The (11-20) surface of WCo (P-6m2) (6.7 Å film) was studied in r2SCAN (remark: doubtful), where its work function equals 4.2 eV. Within PBE+rVV10L, C54 titanium digermanide(100) (6.2 Å film) is found to have a work function of 4.1 eV. Within PW91, ordered Ta₀.₅Nb₀.₅C(110) (P4/mmm, no. 123) (6.6 Å film) is found to have a work function of 3.5 eV.